First-principles data

ScMgPt2 (space group Fm-3m, #225) by GGA-PBE => E_form -1.06 eV/atom
LaRhZn (space group Pnma, #62) by GGA-PBE => E_form -0.66 eV/atom
NbIrSb (space group F-43m) by GGA-PBE => E_form -0.31 eV/atom
K2Fe3O6 (space group P-1) by r2SCAN+U => E_form -1.62 eV/atom
RbZn2(BO3)Cl2 (space group R32, #155) by HSE => E_form -1.98 eV/atom
BaPr2NiO5 (space group Immm) by r2SCAN+U => E_form -2.96 eV/atom
Na2Pd2O3 (space group P-1, #2) by r²SCAN => E_form -1.04 eV/atom
Sr2PtSi3 (space group Fmmm) by r²SCAN => E_form -0.82 eV/atom
InS (space group Pnnm, #58) by r²SCAN => E_form -0.70 eV/atom [experimental value: formation enthalpy = -33 kcal/mol (298 K)]
Cs4EuBeTe4 (space group I222) by GGA-PBE => E_form -1.00 eV/atom
LiMn8Ge3 (space group I-4m2, #119) by r²SCAN => E_form -0.16 eV/atom
Hf2Os2CuAl2 (space group I4mm, #107) by r²SCAN => E_form -0.47 eV/atom
SrYb4O5 (space group R-3m, #166) by r²SCAN => E_form -3.12 eV/atom
AgF2 (space group I41/a) by r²SCAN => E_form -1.23 eV/atom [experimental value: AgF2 (Pbca): formation enthalpy = -86 kcal/mol, or -1.24 eV/atom (298 K)]
Ca2Fe3O7 (space group R3m) by r2SCAN+U => E_form -2.12 eV/atom
TiTaNb5Mo (space group R3m, #160) by r2SCAN+rVV10 => E_form -0.04 eV/atom
Cu2SeO4 (space group I-42d, #122), spin-restricted by r²SCAN => E_form -0.43 eV/atom
Sr3NiH2O3 (space group P4/mmm, #123) by r²SCAN => E_form -1.99 eV/atom
K4NbS2F3 (space group R3m, #160) by HSE06+D3 => E_form -2.31 eV/atom
TlRu(SO4)2 (space group C2/m, #12) by r²SCAN => E_form -1.29 eV/atom
Hf7O8N4 (space group P1, #1) by r2SCAN+rVV10 => E_form -3.14 eV/atom
Ca2CoO2Br2 (space group Cmce) by r2SCAN+U+rVV10 => E_form -2.28 eV/atom
LaTh2FeSb6 (space group C2) by r²SCAN => E_form -0.82 eV/atom
Li2CaEu2F8 (space group I4/mmm, #139) by r²SCAN => E_form -3.76 eV/atom